Simulation summary

Compound & Symmetry & System & Functional & Remark & ΔE_f [eV per atom] & measured \\
\hline
ScGaO₃ & No. 148 & ordered R3̄ structure with 38% unlike-atom pairs & DFT-PBEsol & - & -2.76 & - \\
Hg2Mg2S3Se & P3m1 & - & AM05 & - & -0.69 & - \\
ordered TiS₁.₅Se₀.₅ & No. 156 & - & DFT (LDA) & - & -1.46 & - \\
Cd₂AsCl & No. 166 & - & PET-OMat-S (machine-learned potential) & - & -0.40 & - \\
HfZr₂TiN₄ & No. 10 & - & WC & doubtful: it includes the strain energy of another functional's geometry & -2.15 & - \\
CuAgB₂C₂ & No. 164 & - & DFT-PBEsol & - & 0.31 & - \\
Mg₂CdZnS₄ & No. 6 & - & PET-OMat-S (machine-learned potential) & - & -1.06 & - \\
NbPtTe₄ & No. 10 & - & DFT-PBE & doubtful: it includes the strain energy of another functional's geometry & -0.33 & - \\
TiO2 & Pnma & - & DFT (LDA) & doubtful: it includes the strain energy of another functional's geometry & -3.33 & TiO2 (phase not stated): formation enthalpy -218 kcal/mol (298 K) \\
Na₆SbPTe₈ & No. 38 & - & PET-OMat-S (machine-learned potential) & - & -0.52 & - \\
Be2TaVGa2 & P-6m2 & - & MACE-MPA-0 (machine-learned potential) & - & -0.16 & - \\
Sn₂OF₂ & No. 12 & - & rev-vdW-DF2 & - & -2.01 & - \\
MnBiS₂Cl & No. 12 & - & SCAN & doubtful: it includes the strain energy of another functional's geometry & -0.86 & - \\
Ca₂BiNbO₆ & No. 25 & - & DFT-PBE & doubtful: it includes the strain energy of another functional's geometry & -2.45 & - \\
Nb₃AsP₂ & No. 44 & - & PET-OMat-S (machine-learned potential) & - & -0.87 & - \\
ordered CdSe₀.₅Te₀.₅ & No. 156 & - & revPBE & - & -0.55 & - \\
PbSiGe2 & P3m1 & - & PET-MAD-S 1.6 (machine-learned potential) & - & 0.25 & - \\
LaHfNO₂ & No. 51 & - & SevenNet-0 (machine-learned potential) & - & -2.79 & - \\
KScAlTaO6 & P4mm & - & DFT-PBE & - & -2.76 & - \\
VNbC2 & R-3m & - & PET-OMat-S (machine-learned potential) & - & -0.45 & - \\
coesite (SiO₂) & - & - & DFT-PBEsol & - & -2.75 & formation enthalpy -906.31 kJ/mol, or -3.1311 eV/atom (coesite, 298 K) \\
Re₂HgGa & No. 123 & - & PET-OMat-S (machine-learned potential) & - & 0.70 & - \\
ZnSnO₂ & No. 99 & - & PBE+D3(BJ) & - & -1.13 & - \\
TaSiC₂ & No. 156 & - & DFT-PBEsol & - & -0.01 & - \\